Calculated properties

rev-vdW-DF2 gives Au_Zn (next to 4 Ca and 4 Sr) in SrCa3Zn2 [P4mm] (substitution level 1/8) a mean density of states in a window of roughly ±0.4 eV centred on E_F of 0.857 states/eV per atom.
HSE03 predicts that As_i^0 in RuPdAs [F-43m] (calculated in a cell of 48 atoms) has a mean density of states in a window of roughly ±0.4 eV centred on E_F of 0.312 states/eV per atom.
PBEsol predicts that B_C (next to 2 Ge and 2 Si) in Ge3Si7C2 [Cm] (substitution level 1/6) has a mean density of states in a window of roughly ±0.4 eV centred on E_F of 0.095 states/eV per atom.
HSE06 gives Mg4As2N [Fmmm] a mean density of states in a window of roughly ±0.4 eV centred on E_F of 0.386 states/eV per atom.
r2SCAN gives Ti5Se4 [I4/m] a mean density of states in a window of roughly ±0.4 eV centred on E_F of 0.742 states/eV per atom.
PBEsol gives Pt substituting for Mn (11-fold site) in Mn2Ge [P63/mmc] (1 in 24) a mean density of states in a window of roughly ±0.4 eV centred on E_F of 0.922 states/eV per atom, a spin polarization near the Fermi level of -11.64 %, a total magnetization of the cell of 46.2 μB and a highest spin magnetic moment among all atomic sites of 2.269 μB.
r2SCAN+SOC predicts that In_S^0 (site 4 of 4) in Nb6InS8 [P3] (calculated in a cell of 30 atoms) has a mean density of states in a window of roughly ±0.4 eV centred on E_F of 0.338 states/eV per atom.
rVV10 gives a neutral Hf vacancy (4-fold site) in HfSnS3Te [Cm] (24-atom cell) a mean density of states in a window of roughly ±0.4 eV centred on E_F of 0.137 states/eV per atom.
PBEsol gives ScAgAl [P-62c] a mean density of states in a window of roughly ±0.4 eV centred on E_F of 0.503 states/eV per atom.
r2SCAN+SOC predicts that Zr6PdIn [Pm-3] has a mean density of states in a window of roughly ±0.4 eV centred on E_F of 1.016 states/eV per atom.
HSE06 predicts that Lu_Y in YCo2Ga2 [I4/mmm] (substitution level 1/5) has a mean density of states in a window of roughly ±0.4 eV centred on E_F of 0.349 states/eV per atom.
vdW-DF2 gives O_N in Hf5Zr2N2 [C2/m] (substitution level 1/8) a mean density of states in a window of roughly ±0.4 eV centred on E_F of 0.865 states/eV per atom.